Simulation summary

## Ti4InSn (space group C2/m)
r2SCAN results
V/N: 18 Å^3/atom

## C2H12N6O8S2Zn (space group I-42d)
r2SCAN+rVV10 results
average electron effective mass: 0.63 m_0

## RbHgRuBr6 (space group P312)
HSE06 results
computed Eg (direct): 1.73 eV

## monoclinic PdAu₄Zn (space group C2/m, no. 12)
r2SCAN results
size of the Zn NMR quadrupolar coupling CQ: 1.23 MHz
Zn NQR frequency ν_NQR (highest line): 0.339 MHz

## orthorhombic ScVIr₂Sb₂ (space group Pmn2₁, no. 31)
r2SCAN results
avg. Bader vol. (Sc): 10.8 Å^3
avg. Bader vol. (V): 11.1 Å^3
avg. Bader vol. (Ir): 24.6 Å^3
avg. Bader vol. (Sb): 23.1 Å^3

## monoclinic TaVSe₃ (space group C2/m, no. 12)
r2SCAN+rVV10 results
B/G: 1.61
longitudinal wave velocity: 3.45 km/s
shear sound velocity: 2.01 km/s
average elastic wave velocity vm: 2.23 km/s
Debye temperature: 240 K
minimum lattice thermal conductivity: 0.54 W/(m K)

## tetragonal Zr₄Fe (space group I4/m, no. 87)
r2SCAN results
ħω_p: 3.26 eV
vF,rms: 2.73 ×10⁵ m/s
resistivity–mean free path product (ρλ): 13.7 ×10⁻¹⁶ Ω m²
ħω_p,min: 2.98 eV
ħω_p (max): 3.76 eV
best-axis ρλ: 10.6 ×10⁻¹⁶ Ω m²

## orthorhombic Sc₂MnC₃ (space group Pbam, no. 55)
r2SCAN results
first-neighbor distance r(C–C): 1.43 Å
minimum manganese–carbon bond distance d_min: 2.02 Å
minimum scandium–carbon bond distance d_min: 2.20 Å

## Mn5O8 (space group C2/m)
GW (G₀W₀@r2SCAN) results
computed Eg (direct): 2.20 eV
computed Eg (with SOC): 2.05 eV
quasiparticle renormalization factor Z at the VBM: 0.68
QP weight at the CBM: 0.67

## orthorhombic KAg₂Cl₃ (space group Cmcm, no. 63)
r2SCAN+rVV10 results
energy spacing of the two uppermost valence bands: 0.00 eV

## hexagonal Sc₂NiP₂ (space group P6₃/mmc, no. 194)
r2SCAN results
interband part of Im ε(ω) at a photon energy of 0.5 eV: 3.8
interband part of Im ε(ω) at a photon energy of 0.75 eV: 17
interband part of Im ε(ω) at a photon energy of 1 eV: 25
interband part of Im ε(ω) at a photon energy of 1.25 eV: 25
interband part of Im ε(ω) at a photon energy of 1.5 eV: 15
interband part of Im ε(ω) at a photon energy of 2 eV: 9.5

## CoSn4 (space group Fdd2)
r2SCAN results
electronic density of states at the Fermi level N(EF): 0.49 per eV per atom